## Fe2CaSiN4 (space group Pmn21)
r²SCAN results
net magnetization: 0.00 μB per atom

## potassium hexafluoronickelate(III) (K3NiF6) (space group C2/m)
r2SCAN+U results
net magnetization: 0.00 μB per atom

## lutetium pyrosilicate (Lu2Si2O7) (space group C2/m)
GGA-PBE results
net magnetization: 0.00 μB per atom

## Ru2UY2 (space group Pbam)
r²SCAN results
remark: the magnetic order is undecided
net magnetization: 0.24 μB per atom

## calcium stannate (CaSnO3) (space group Pnma)
r2SCANh results
net magnetization: 0.00 μB per atom

## Cs2LiVI6 (space group P-3m1)
r2SCAN+rVV10 results
remark: the magnetic order is undecided
net magnetization: 0.00 μB per atom

## Li2CuC3N3 (space group Cm)
r²SCAN results
net magnetization: 0.00 μB per atom

## CoPt2Si (space group Fmmm)
r²SCAN results
net magnetization: 0.00 μB per atom

## MnAgF3 (space group P63/mmc)
r2SCAN+U results
net magnetization: 0.00 μB per atom

## Os2PaB2 (space group Fddd)
GGA-PBEsol results
net magnetization: 0.00 μB per atom

## Be2SiON2 (space group Cmc21)
r²SCAN results
net magnetization: 0.00 μB per atom

## Sr2FeC2N2 (space group I4/mmm)
r²SCAN results
net magnetization: 0.28 μB per atom

## Mo5Ge3 (space group I4/mcm)
r²SCAN results
net magnetization: 0.00 μB per atom

## Na2ClO4F (space group Pnma)
r²SCAN results
net magnetization: 0.00 μB per atom

## TlIF4 (space group I4/mcm)
r²SCAN results
net magnetization: 0.00 μB per atom

## Al3SbTe3 (space group Cm)
r2SCAN+rVV10 results
net magnetization: 0.00 μB per atom

## Si2H6S (space group P42nm)
r2SCAN+D4 results
net magnetization: 0.00 μB per atom

## FeRe2O8 (space group C2/m)
r2SCAN+U+rVV10 results
remark: the magnetic order is undecided
net magnetization: 0.36 μB per atom

## Mn2AcGe2 (space group I4/mmm)
r²SCAN results
net magnetization: 0.00 μB per atom

## BiK3Se3 (space group R3m)
GGA-PBE results
net magnetization: 0.00 μB per atom

## Bi3Cs13F4 (space group Im-3m)
r²SCAN results
net magnetization: 0.00 μB per atom

## ZnCaNa2As2 (space group Pmc21)
r²SCAN results
net magnetization: 0.00 μB per atom

## Mn4Cr3C3 (space group P63mc)
GGA-PBE results
net magnetization: 0.00 μB per atom

## TaLiN2 (space group R-3m)
GGA-PBE results
net magnetization: 0.00 μB per atom

## VCa2O4 (space group I4/mmm)
r²SCAN results
remark: the magnetic order is undecided
net magnetization: 0.00 μB per atom

## UCsF4 (space group Pnma)
r²SCAN results
remark: the magnetic order is undecided
net magnetization: 0.50 μB per atom

## HfBaI6 (space group P312)
HSE06+D3 results
net magnetization: 0.00 μB per atom

## Rh4Si5 (space group P21/m)
r²SCAN results
net magnetization: 0.00 μB per atom

## 1T-tin diselenide (space group P-3m1)
r2SCAN+rVV10 results
net magnetization: 0.00 μB per atom

## Rh3Dy3Li (space group R-3)
GGA-PBE results
remark: 4f moments left out
net magnetization: 0.00 μB per atom

## InHg6Gd (space group P63/mmc)
r²SCAN results
net magnetization: 1.02 μB per atom

## TlBe2(BO3)F2 (space group R32)
r²SCAN results
net magnetization: 0.00 μB per atom